Formula; System; Method; Remark; Result
freestanding ZrO2 membrane with (011) faces and 8 cation layers, derived from the polar oIII polymorph (Pca2_1); polar axis [001], HCl-covered surfaces (1 HCl/38 Å² each); LDA on r2SCAN+rVV10 geometries; not checked against measurements; ΔE_bulk of the parent phase relative to the m-phase (P21/c) 40.1 meV per cation
a free-standing (011) film of 8 cation layers cut from polar orthorhombic (Pca21) Hf0.5Zr0.5O2; polar axis c, Hf and Zr in alternate planes, with 2 × (OH⁻ added on the positive face and H⁺ added on the negative face) per 37 Å² cell; HSE06 on r2SCAN+rVV10 geometries; not checked against measurements; ΔE_bulk of the parent phase relative to the m-phase (P21/c) 66.5 meV per cation
freestanding HfO2 membrane with (111) faces and 8 cation layers, derived from the polar oIII polymorph (Pca2_1); bare slab, polar direction along c; LDA on r2SCAN+rVV10 geometries; not checked against measurements; "ΔE_bulk of the parent phase relative to the m-phase (P21/c) 48.6 meV per cation; E_vac(P+ face) − E_vac(P− face) -3.32 eV"